PBE predicts that a (100) thin film of sodium iron arsenide NaFeAs (about 8 Å thick (on the ordered crystal's own axes)) has a work function of 3.23 eV.
RPBE gives the (110) surface of MgMnN2 [I-42d] (9.6 Å film) (remark: doubtful) a work function of 3.55 eV.
PBE gives the (110) zincblende CoN surface (6.0 Å film) a work function of 5.05 eV.
r²SCAN predicts that the (100) surface of NbNiAl2 [I-4m2] (7.6 Å film) has a work function of 4.06 eV.
optB86b-vdW gives the (001) surface plane of iron sulfide FeS [Pnma] (11.1 Å film) (remark: doubtful) a work function of 5.36 eV.
r²SCAN gives the (10-10) surface of PtAu [R-3m] (4.9 Å film) a work function of 5.72 eV.
r2SCAN+SOC gives the (0001) surface plane of Sn3Bi2 intermetallic [P-3m1] (7.0 Å film) a work function of 3.86 eV.
r²SCAN predicts that a (0001) film of Co (about 14 Å thick) has a work function of 4.97 eV.
WC gives the (100) surface plane of InBi intermetallic [P4/nmm] (7.3 Å film) a work function of 4.00 eV.
PBEsol predicts that a (110) thin film of AuMg intermetallic (about 9 Å thick, with Cu for the outermost Au) has a work function of 3.85 eV.
PBEsol predicts that the (100) surface of Au3CuSn4 [C2/m] (10.8 Å film) has a work function of 4.60 eV.
PBEsol gives the (11-20) ordered PbS0.5Se0.5 surface [R-3m] (10.6 Å film) a work function of 4.42 eV.
vdW-DF gives the (11-20) 3R-CaSi2 surface (9.5 Å film) a work function of 3.55 eV.
optB86b-vdW gives a sheet of PbSiAs2 [R3m] (3 layers) (remark: doubtful) a work function of 3.75 eV.
PBEsol predicts that the (10-10) surface of Ti4Al2CN [P-3m1] (5.2 Å film) has a work function of 4.26 eV.
HSE06 predicts that the (110) half-Heusler LuNiSb surface (6.6 Å film) has a work function of 3.80 eV.
LDA predicts that the (001) surface plane of AuZr2 intermetallic [I4/mmm] (5.7 Å film) has a work function of 4.06 eV.
PBE gives the (100) surface plane of vanadium niobium oxide VNbO4 [I-4m2] (7.7 Å film) a work function of 4.37 eV.
PBEsol gives a (001) thin film of lanthanum carbide LaC2 (about 13 Å thick, with Si for the outermost C) a work function of 5.09 eV.
PBE predicts that the (110) surface plane of vanadium nickel silicide VNiSi [F-43m] (9.6 Å film) has a work function of 4.43 eV.
LDA predicts that the (100) ordered Zr0.5Ti0.5Si surface [Pmn21] (7.5 Å film) has a work function of 3.99 eV.
PBE gives the (001) rocksalt TiN surface [Fm-3m] (12.8 Å film) a work function of 2.91 eV. In the lab, TiN (Fm-3m) shows a work function of 3.74 eV (approximate value).
r²SCAN gives the (010) surface plane of iron nickel boride FeNiB2 [Pmc21] (3.9 Å film) a work function of 5.12 eV.
PBE predicts that the (110) surface of NbNiSi [F-43m] (4.0 Å film) has a work function of 4.30 eV.
PBEsol gives the (100) surface plane of Pd3Cu intermetallic [I4/mmm] (5.7 Å film) a work function of 5.13 eV.
PBEsol predicts that the (100) surface plane of hafnium niobium oxide HfNbO4 [I-4m2] (4.0 Å film) has a work function of 3.50 eV.
RPBE gives the (100) Sn6Ge3PbSi2 surface [C2] (19.9 Å film) a work function of 4.27 eV.
PBE predicts that the (10-10) surface plane of gold cobalt arsenide AuCoAs2 [P-3m1] (10.0 Å film) has a work function of 4.70 eV.
WC gives the (11-20) theta-TaN surface [P-6m2] (5.9 Å film) a work function of 4.03 eV. Experimentally, TaN (phase not stated) has a work function of 4.3 eV (film, approximate, gate metal).
r²SCAN gives the (100) surface of D022 TaAl3 [I4/mmm] (15.3 Å film) a work function of 4.37 eV. Measurements on TaAl3 (phase not stated) find a work function of 3 eV (1500 K, approximate).
PBE predicts that the (010) PtNiGeSi surface [Pmc21] (11.9 Å film) has a work function of 4.68 eV.
HSE03 gives a sheet of Zr2Sn2S4Te3Se (remark: doubtful: this k-mesh is coarse for a metal) a work function of 5.52 eV.